When KHgTaTe4 (I222) is calculated with hybrid DFT (HSE06), the calculated bandgap is 2.0 eV.
We ran r2SCANh on BaCdO₂ (Pnma, #62) and found that its calculated bandgap is 2.2 eV.
We ran vdW-DF3-opt2 on Bi₂AuS₃Cl (Cm, #8) and found that its calculated bandgap is 0.9 eV.
When Cs2HgSnPo4 (I-42m) (start: r²SCAN) is calculated with GW (G0W0@r2SCAN), the calculated bandgap is 1.1 eV.